Calculated properties

Compound	Symmetry	Case	Method	Average volume per atom [Å^3/atom]
Ti3Te4	C2/m	at 4.5 GPa	PET-OMat-S (machine-learned potential)	22.7
monoclinic ScIn2AlGaN5	Cm	-	DFT (PBEsol)	13.2